Formula, Symmetry, Theory, Remark, ω_max(Γ) [cm⁻¹]
K₃ScV₂O₈, "P-3m1, #164", DFT-PBEsol, without LO-TO splitting, 956